Formula, System, Method, Remark, Core-level Ga 2p3/2 binding-energy shift (relative to the substrate's own line) [eV], Initial-state part of the Ga 2p3/2 shift (relative to the substrate's own line) [eV], Final-state (screening) part of the Ga 2p3/2 shift (relative to the substrate's own line) [eV]
clean GaN(10-10) surface, "Ga atom (bonded to 3 C, and to N of the surface) of intact adsorbed GaMe3, surface concentration Γ = 1.01 nm⁻²", r2SCAN ΔSCF on r2SCAN+rVV10 geometries, "its lab check passed, but had no case like this; at best metastable, as a reacted form is lower", -0.67, -0.80, 0.13